First-principles data

Compound  Symmetry  Method  Remark  Mean interatomic distance between iron and its 12 nearest neighbouring atoms [Å]
MnFe<sub>3</sub>Co<sub>2</sub>Ni<sub>2</sub>  C222  GGA-PBEsol  doubtful  2.466